Simulation summary

CdMnGeCl6 (P42nm) was studied in r2SCAN+U+rVV10, where its formation energy equals -1.24 eV atom⁻¹. Within r2SCAN, Hf4AlC2Bi (P-6m2) is found to have a formation energy of -0.70 eV atom⁻¹.